* zinc-blende AlSb, (001) biaxial strain, ε_∥ = -3.6%, ε_⊥ = 0: DFT-HSE06 calculated E_g^dir 2.834 eV, strain energy 33.33 meV atom⁻¹, average in-plane normal stress (+ tensile, − compressive) -5.409 GPa; vs measured: unstrained AlSb (F-43m): smallest direct gap = 2.22 eV (300 K)
* ordered AlP0.75Sb0.25 (#160), uniaxially strained by +2.4% along [0001]: GFN1-xTB (tight binding) atomic volume 22.5 Å^3/atom
* ordered PbS0.25Se0.5Te0.25 (#10), (001) in-plane biaxial strain of -0.8%: DFT-r2SCAN (remark: without LO-TO splitting) highest Γ-point phonon frequency 166 cm⁻¹
* rock-salt MgTe, (111) in-plane biaxial strain of +1.5%: DFT-r2SCAN lattice parameter a 5.987 angstrom, ρ_calc 4.703 g/cm³, average distance from each atom to its closest neighbor 2.994 angstrom, minimum distance from Mg to its nearest neighbors 2.994 angstrom, maximum distance from Mg to its first-shell neighbors 2.994 angstrom, out-of-plane strain normal to (111) -0.850 %; vs measured: unstrained MgTe (phase not stated): density = 3.86 g/cm³ (hexagonal)
* ordered Rb2S0.5Se0.5 (#123): DFT-PBEsol (remark: without LO-TO splitting) highest Γ-point phonon frequency 157 cm⁻¹
* BaCN2 (R-3m), -0.5% biaxial strain in the (0001) plane: GW (G0W0@r2SCAN) calculated E_g 4.69 eV
* KAgGa2S4 (I-42m): DFT-r2SCAN calculated E_g 1.42 eV
* AsFr4PZn (#160): DFT-PBEsol (remark: doubtful) static relative permittivity 10.1